First-principles data

Task: estimate the BEEF-vdW result for HfZrIr6B (F-43m) (-1.5% biaxial strain in the (001) plane).
Answer: density of states within about 0.2 eV of the Fermi energy 0.392 states/eV per atom

Q: What does TASK give for WC-type NbN (#187)?
A: The density of states within about 0.2 eV of the Fermi energy is 0.075 states/eV per atom.

Task: estimate the MVS result for SrCuSe2 (#63).
Answer: density of states within about 0.2 eV of the Fermi energy 0.137 states/eV per atom

Q: What does MVS give for La3Pd2Ge4 (#12) (-0.5% [010] uniaxial strain)?
A: The density of states within about 0.2 eV of the Fermi energy is 0.447 states/eV per atom.